Calculated properties

Crystal; Case; Theory; Remark; Bader charge on the reacting Hf atom in the transition state [e]; Bader charge on the reacting O atom in the transition state [e]; Bader charge on the reacting Zr atom in the transition state [e]; Bader charge on the reacting N atom in the transition state [e]
amorphous HfO2 with 6.7 OH per nm²; reaction ZrCp(NMe2)3 → Zr(C5H5)(NMe2)2* + NMe2* (ZrCp(NMe2)3 = (cyclopentadienyl)tris(dimethylamido)zirconium), 1.19 nm² cell; r²SCAN+rVV10; "one patch of a glass that a learned potential made; the saddle may be that of another motion"; 2.68; -1.35; 2.35; -1.23